DFT results

compound  space group  method  result
Pt₂Mg₄Y  P4₂/mnm  r²SCAN  elastic constant (C11) 99.9 GPa; elastic constant (C12) 54.8 GPa; elastic constant (C13) 60.4 GPa; elastic constant (C33) 95.8 GPa; elastic constant (C44) 35.8 GPa; elastic constant (C66) 23.5 GPa
La2MgNiO6  R-3  r2SCAN+U  elastic constant (C11) 254 GPa; elastic constant (C12) 123 GPa; elastic constant (C13) 115 GPa; elastic constant (C33) 298 GPa; elastic constant (C44) 93.0 GPa; elastic constant (C14) 5.1 GPa
BaFe₂P₄O₁₄  P1̄  r2SCAN+U  elastic constant (C44) 41.2 GPa; elastic constant (C55) 35.1 GPa; elastic constant (C66) 48.2 GPa; elastic constant (C14) -1.7 GPa; elastic constant (C15) 9.2 GPa; elastic constant (C16) 3.0 GPa
RuPO₄  Cmcm  r²SCAN  elastic constant (C44) 93.9 GPa; elastic constant (C55) 46.0 GPa; elastic constant (C66) 55.8 GPa
PdCuSbS₃  P2₁2₁2₁  r²SCAN  elastic constant (C11) 58.1 GPa; elastic constant (C12) 42.4 GPa; elastic constant (C13) 41.4 GPa; elastic constant (C22) 99.5 GPa; elastic constant (C23) 45.2 GPa; elastic constant (C33) 97.4 GPa
PtPdBa  Imma  r²SCAN  elastic constant (C11) 163 GPa; elastic constant (C12) 65.0 GPa; elastic constant (C13) 79.1 GPa; elastic constant (C22) 140 GPa; elastic constant (C23) 80.4 GPa; elastic constant (C33) 131 GPa
TaAgO₂F₂  P2₁/m  r²SCAN  elastic constant (C11) 59.9 GPa; elastic constant (C12) 44.7 GPa; elastic constant (C13) 62.6 GPa; elastic constant (C22) 207 GPa; elastic constant (C23) 61.0 GPa; elastic constant (C33) 147 GPa
perovskite RhCaO₃  -  r²SCAN  elastic constant (C44) 61.8 GPa; elastic constant (C55) 93.8 GPa; elastic constant (C66) 89.9 GPa
Pt₂Ni₆LaCaB₂  P6/mmm  r²SCAN  elastic constant (C11) 260 GPa; elastic constant (C12) 127 GPa; elastic constant (C13) 102 GPa; elastic constant (C33) 314 GPa; elastic constant (C44) 64.3 GPa
CeLi₂Rb₂O₄  C2/m  r²SCAN  elastic constant (C44) 7.1 GPa; elastic constant (C55) 15.2 GPa; elastic constant (C66) 51.8 GPa; elastic constant (C15) 1.0 GPa; elastic constant (C25) 2.6 GPa; elastic constant (C35) 8.0 GPa
Mn₅SiC  Cmcm  r²SCAN  elastic constant (C11) 317 GPa; elastic constant (C12) 93.5 GPa; elastic constant (C13) 74.7 GPa; elastic constant (C22) 200 GPa; elastic constant (C23) 62.9 GPa; elastic constant (C33) 246 GPa
EuBrCl  Pnma  r2SCAN+rVV10  elastic constant (C44) 23.6 GPa; elastic constant (C55) 20.2 GPa; elastic constant (C66) 27.4 GPa
Ti₃CoSe₆  R3̄  r²SCAN  elastic constant (C15) -7.4 GPa
orthorhombic MgGeN₂  Pna2₁  r²SCAN  elastic constant (C11) 285 GPa; elastic constant (C12) 128 GPa; elastic constant (C13) 77.6 GPa; elastic constant (C22) 277 GPa; elastic constant (C23) 100 GPa; elastic constant (C33) 290 GPa
RhSr₈Si₂O₁₄  C2  r²SCAN  elastic constant (C44) 32.1 GPa; elastic constant (C55) 42.1 GPa; elastic constant (C66) 55.8 GPa; elastic constant (C15) 15.8 GPa; elastic constant (C25) 9.3 GPa; elastic constant (C35) -12.6 GPa
AlZrSi  Cmcm  r²SCAN  elastic constant (C11) 214 GPa; elastic constant (C12) 109 GPa; elastic constant (C13) 83.2 GPa; elastic constant (C22) 256 GPa; elastic constant (C23) 40.8 GPa; elastic constant (C33) 257 GPa
Cu₅Pt₆Fe  Immm  r²SCAN  elastic constant (C11) 293 GPa; elastic constant (C12) 189 GPa; elastic constant (C13) 184 GPa; elastic constant (C22) 242 GPa; elastic constant (C23) 187 GPa; elastic constant (C33) 298 GPa
BaNiS₂O₈  C2/m  r2SCAN+U  elastic constant (C44) 35.2 GPa; elastic constant (C55) 27.1 GPa; elastic constant (C66) 32.8 GPa; elastic constant (C15) -15.5 GPa; elastic constant (C25) -4.8 GPa; elastic constant (C35) -7.5 GPa
Ba₆OSe₃S₂  C2/m  r2SCAN+rVV10  elastic constant (C44) 29.8 GPa; elastic constant (C55) 22.1 GPa; elastic constant (C66) 19.7 GPa; elastic constant (C15) 9.3 GPa; elastic constant (C25) -3.8 GPa; elastic constant (C35) -4.6 GPa
FeNb₄P  P4/mcc  r²SCAN  elastic constant (C11) 309 GPa; elastic constant (C12) 139 GPa; elastic constant (C13) 133 GPa; elastic constant (C33) 316 GPa; elastic constant (C44) 93.2 GPa; elastic constant (C66) 103 GPa
AgCa₃Si₃  C2/m  r²SCAN  elastic constant (C46) 6.1 GPa
Ca6MnO8  Fm-3m  r2SCAN+U  elastic constant (C11) 229 GPa; elastic constant (C12) 59.6 GPa; elastic constant (C44) 71.6 GPa
SmBCO (Cu₃SmBa₂O₇)  -  r²SCAN  elastic constant (C44) 60.3 GPa; elastic constant (C55) 48.5 GPa; elastic constant (C66) 91.6 GPa
CoCuYBaO₅  P4/nmm  r2SCAN+U  elastic constant (C11) 345 GPa; elastic constant (C12) 89.2 GPa; elastic constant (C13) 67.9 GPa; elastic constant (C33) 172 GPa; elastic constant (C44) 49.1 GPa; elastic constant (C66) 51.7 GPa